Simulation summary

- CH₂CH adsorbed on the N termination of epsilon-TaN(10-11): rev-vdW-DF2 net Bader charge on the adsorbate -1.20 e, work function change on adsorption (one adsorbate per 1.12 nm²) -0.14 eV, highest harmonic wavenumber of the adsorbate 2961 cm-1
- bare Au(111) substrate, ordered monolayer of the thiol C12H26S (R-SH → RS* + ½ H2, R = dodecyl), 3.92 molecules/nm², 2 per cell: rev-vdW-DF2 (remark: not checked against measurements; without the metal adatoms that real thiolates bind; without the herringbone reconstruction) reaction energy per molecule (from the uncoated surface and the gas, negative if favourable) -1.49 eV, reaction energy per area (from the uncoated surface and the gas, negative if favourable) -5.9 eV/nm²
- single Rh atom on free-standing monolayer 1H-TaS₂ with one S of the top layer substituted by O: rev-vdW-DF2 (remark: not checked against measurements) barrier to pass through the sheet from its deepest site 3.24 eV
- interstitial C inside the layer in free-standing monolayer InSe: DFT-HSE06 (remark: the defect holds the carrier little better than the perfect sheet does; such values missed their lab check) transition level above valence band (+2/+1) -0.49 eV, transition level below conduction band (+2/+1) 2.76 eV, transition level relative to the vacuum level (+2/+1) -6.93 eV
- amorphous Si₃N₄ with 4.3×10¹⁴ cm⁻² NH₂ and 4.3×10¹⁴ cm⁻² NH, reaction [C11H19O2]* + Hf(NMe2)4 → NMe2* + [C11H19O2]Hf(NMe2)3 (Hf(NMe2)4 = tetrakis(dimethylamido)hafnium) at a full inhibitor layer of 2,2,6,6-tetramethyl-3,5-heptanedione (enol) (bound by Hthd + NH2* → C11H19O2* + NH3; 1.7 per nm²), supercell area 1.16 nm², p_gas = 10 Pa: transition-state theory on HSE06-D3(BJ)//r²SCAN+rVV10 (remark: not checked against measurements; from a constrained structure, not a true saddle; its edge-sharing tetrahedra may be unusually reactive; one patch of a glass that a learned potential made; the slab has a lower form; with estimated vibrations) log10 of the rate constant of the reaction from the adsorbed state in s⁻¹ (250 °C) -61.4
- 7-layer stack of BN in Ab Bc Ca Ab Bc Ca Ab stacking, stacking sequence read from the bottom up, capital letters denote anions: HSE06 on r²SCAN+rVV10 geometries (remark: not checked against measurements) calculated band gap 5.05 eV
- amorphous In-Ga-Zn oxide (In:Ga:Zn = 2:1:2), O atom (neighbours Zn at 1.96 Å (which has 4 O), Zn at 2.06 Å (5 O), In at 2.11 Å (4 O), In at 2.17 Å (6 O)), defect-free, quenched sample 1, 1 eV broadening, energy scale calibrated to ZnO's measured peak: LAK with a full core hole on r²SCAN geometries (remark: such values missed their lab check; a learned potential made the glass) onset of the O K-edge absorption (where the cross-section reaches 0.25 Mb) 532.13 eV, centroid of the O K-edge absorption (over 528 to 548 eV) 538.04 eV, peak energy of the O K-edge absorption (the only peak) 535.0 eV
- low-density amorphous InGaZnO₄ (5.24 g/cm³), O atom (bonded to 2 Ga and 1 Zn; to 3 Ga and 1 Zn without the defect; 2.76 Å from the defect) at interstitial H (charge -1; as H on metal; nearest metals Ga at 1.6 Å, In at 2.7 Å, Ga at 2.7 Å, Ga at 2.9 Å and Zn at 2.9 Å): LAK on r²SCAN geometries (remark: such values missed their lab check; a learned potential made the glass; usually not the lowest form at this charge; the sign means little, as η is near 1) quadrupole coupling C_Q of ¹⁷O -3.28 MHz
- cubic trimolybdenum silicide (Mo₃Si) (Pm-3n), off-center substitutional Cl at the Mo site: LAK + defect scattering theory (remark: not checked against measurements) residual resistivity in the dilute limit 18.8 μΩ cm per at.%
- tetragonal tungsten silicide (WSi₂) (I4/mmm), In(Si) center: DFT-r2SCAN (remark: not checked against measurements; may not be converged with the cell's size) solution energy (against bulk In and bulk Si) 2.34 eV
- AlMe3 adsorbed on α-cristobalite SiO2(101) with 4.9 Cl per nm², undissociated, 0.61 molecules/nm²: RPBE-D3//r²SCAN+rVV10 (remark: not checked against measurements; at best metastable, as a reacted form is lower in r2SCAN+rVV10) adsorption energy (against half a free Al2Me6 molecule) 0.10 eV
- the aqueous cleavage of the Si-N bond of Si(CH3)(NH2)2-NHSiH3 (a cluster model of SiCN) by acid hydrolysis with H3O⁺, 3 further explicit waters, etchant at 1 mol/L, associative path: B3LYP-D4/C-PCM (remark: this method missed its lab check; probably overstates the barrier, as another protonated group would leave first; ωB97M-V's Si-N barriers are far below those from measured etch rates) Gibbs energy rise at 25 °C (between the two points that set ωB97M-V's barrier) 64.6 kJ/mol
- a-InZnO (In:Zn = 1:3), In atom (bonded to 5 O; 2.09 Å from the defect) at an O vacancy holding one H (charge +1; as H on metal; the missing O was bonded to 1 In and 3 Zn; nearest metals Zn at 1.7 Å, In at 2.1 Å, Zn at 2.2 Å, Zn at 2.5 Å and Zn at 3.1 Å): LAK on r²SCAN geometries (remark: such values missed their lab check, which had only other elements; a learned potential made the glass) quadrupole coupling C_Q of ¹¹⁵In 111 MHz
- aqueous reaction in which H₂O₂ combined with NH₃ oxidizes the silicon–silicon bond of Si(SiH₃)(OH)₂-SiH₃ (a molecular model of silicon), stepwise oxidation by 1 molar preassociated etchant with 3 added explicit waters: ωB97M-V/C-PCM//B3LYP-D4 (remark: this method missed its lab check; the change with temperature is unreliable) log10 of the Eyring rate per bond in s⁻¹ (80 °C, 1 mol/L of preassociated etchant) 3.1
- Si(100)-(2×1), with one F on each dimer atom, one impact of a neutral 15 eV Ar atom, incident along the normal, on a line that passes 1.31 Å from Si 2.5 Å below the top and 0.63 Å from Si 3.9 Å below the top, slab at 0 K, depths below the host's highest atom, negative above it: r²SCAN molecular dynamics (remark: one trajectory, not a mean) distance from the projectile to its nearest atom (at 48.8 fs) 2.66 Å, distance from the projectile to its nearest atom (at 57.7 fs) 2.28 Å, distance from the projectile to its nearest atom (at 68.5 fs) 1.97 Å, distance from the projectile to its nearest atom (at 82.6 fs) 2.27 Å, distance from the projectile to its nearest atom (at 157.6 fs) 2.81 Å, distance from the projectile to its nearest atom (at 211.6 fs) 2.54 Å
- Br⁻ + SOBr dissociation channel of isolated SOBr₂⁻: ωB97M-V//ωB97X-D3(BJ) (remark: not checked against measurements) dissociation energy at 0 K 0.95 eV
- gas-phase reaction W(OtBu)5 → W(OtBu)4 + OtBu: ωB97M-V//PBE0-D3(BJ) (remark: not checked against measurements) bond dissociation enthalpy at 298 K 288.9 kJ/mol, Gibbs energy of reaction at 298 K and 1 bar 221 kJ/mol, Gibbs energy of reaction at 500 K and 1 bar 174 kJ/mol, Gibbs energy of reaction at 700 K and 1 bar 129 kJ/mol
- monoclinic diarsenic triselenide (As₂Se₃) (C2/m), Si(Se) center, Wyckoff position 4i, 3-fold coordinated by As, average bond length 2.64 Å: DD-RSH-CAM distance from the Si atom to its nearest neighbour, Se (charge 0) 2.37 Å, displacement of the Si atom from the lattice site (charge 0) 0.84 Å, distance from the Si atom to its nearest neighbour, As (charge -2) 2.41 Å, displacement of the Si atom from the lattice site (charge -2) 0.20 Å
- elementary step HI(ads) + O(ads) → OH(ads) + I(ads) on W(110): rev-vdW-DF2 (remark: this method missed its lab check) activation barrier from the separately adsorbed reactants 0.18 eV
- antipolar Pbca ZrO₂ (100) slab in vacuum (6 cation layers), 1 O removed from each face of the 27 Å² slab cell with 2 Cl added for each one, indexed using cell edges of 10.1, 5.3 and 5.1 Å: r²SCAN+rVV10 (remark: not checked against measurements) surface stress along the cell's 5.08 Å edge (positive if tensile) -4.06 N/m, surface stress perpendicular to the cell's 5.08 Å edge (positive if tensile) -1.82 N/m, magnitude of the shear surface stress along the cell's 5.08 Å edge 1.56 N/m
- rock salt-type AlN:Mg,V (16.7% Mg, 8.33% V, relative to all cations), fully relaxed Al₃₆Mg₈V₄N₄₈ supercell, one special quasi-random structure: DFT-r2SCAN (remark: not checked against measurements) lattice constant a 4.098 Å
- the gas-phase protolysis SiHCl3 + N2H4 → SiCl3NHNH2 + H2: ωB97M-V//ωB97X-D3(BJ) Eckart tunneling factor at the highest transition state (100 °C) 6.9, Eckart tunneling factor at the highest transition state (200 °C) 2.8, Eckart tunneling factor at the highest transition state (300 °C) 1.9, Eckart tunneling factor at the highest transition state (400 °C) 1.6
- Zn at the bcc Mo Σ9 (221)[1-10] symmetric tilt GB, lowest-energy site, one solute atom per 0.89 nm²: DFT-r2SCAN shortest Zn-Mo distance from the solute 2.44 Å, Bader charge of the Zn solute -0.44 e, Voronoi volume of the Zn solute 14.6 Å³
- single Au atom inserted into the a-Si:H network at 10 at.% H, Fermi energy at midgap: HSE06 on r²SCAN geometries (remark: not checked against measurements; a learned potential made the glass; no lower charge was tried) most stable charge state -1 e
- bare C54-TiSi2(001), reaction Hf(OtBu)4 → C16H35HfO4* + H* (by C-H scission; Hf(OtBu)4 = tetrakis(tert-butoxo)hafnium), 1.57 nm² cell: RPBE//r²SCAN+rVV10 (remark: not checked against measurements; the slab has a lower form) reaction energy (from the separated reactants to the adsorbed products) 1.56 eV
- the aqueous cleavage of the Al-O bond of Al(OH)F(H2O)-OAl(OH)2(H2O) (a cluster model of Al2O3) by HF, 3 further explicit waters, etchant at 1 mol/L, a path on which the metal first binds the new group: PBE0-D3(BJ)/SMD//B3LYP-D4 (remark: this method missed its lab check; the metal has fewer neighbors than in many solids, so may react far more easily than its film; the metal may hold too few waters; ωB97M-V's barriers on metals are below measured ones; forms with a further bridge, which can be much lower, were left out) Gibbs energy barrier at 25 °C (largest rise from the reactants or any minimum reached first) 55.2 kJ/mol, log10 of the Eyring rate per bond in s⁻¹ (25 °C, 1 mol/L of etchant) 3.1
- non-crystalline In–Ga–Zn oxide with [In]:[Ga]:[Zn] = 2:3:1, O atom (bonded to 2 In, 1 Ga and 1 Zn at 1.97 to 2.22 Å), undefected host, quenched structure no. 2: r²SCAN with semicore states (remark: such values missed their lab check; a learned potential made the glass) quadrupole coupling C_Q of ¹⁷O -1.75 MHz
- tetragonal Ti₂CN (I4₁/amd), copper hopping between interstitial positions, chemically ordered alloy: HSE06 on r²SCAN geometries (remark: not checked against measurements; a hybrid on so coarse a k-mesh is unreliable in a metal) migration barrier (along [100]) 1.47 eV
- monoclinic HfO2 (P21/c), Mg on Hf's site, charge -1, spin 1/2, about C1 symmetry, nucleus: Hf with 7 O at 2.03 to 2.22 Å, 2.16 Å from the atom with the most spin: DFT-HSE06 (remark: this charge is never the stable one; the isotropic part lacks core polarization) isotropic ¹⁷⁷Hf hyperfine coupling a -19.4 MHz, axial ¹⁷⁷Hf hyperfine coupling b (A∥ = a + 2b) -0.87 MHz
- non-crystalline In–Ga–Zn oxide with [In]:[Ga]:[Zn] = 1:3:2, Ga atom (bonded to 4 O; 3.49 Å from the defect) at an O vacancy holding two H (charge +2; as one H on metal and a hydroxyl; the missing O was bonded to 1 In, 1 Ga and 2 Zn; nearest metals Ga at 1.7 Å, Zn at 2.1 Å, Zn at 2.3 Å, In at 2.8 Å and Ga at 3.5 Å): HSE06 on r²SCAN geometries (remark: such values missed their lab check; a learned potential made the glass; the sign means little, as η is near 1) quadrupole coupling C_Q of ⁷¹Ga -14.0 MHz
- amorphous In-Ga oxide (In:Ga = 2:1), O atom (bonded to 3 In and 1 Ga at 1.90 to 2.52 Å), defect-free, quenched sample 2: LAK on r²SCAN geometries (remark: such values missed their lab check; a learned potential made the glass) quadrupole coupling C_Q of ¹⁷O -2.49 MHz
- reaction NbCp(CO)* → Nb(Cp)* + CO* on Si-terminated NbSi2(10-12): harmonic transition-state theory on RPBE//rev-vdW-DF2 (remark: no saddle, as the path falls straight to the products) log10 of the backward rate constant in s⁻¹ (300 °C, per site at unit coverages) 4.3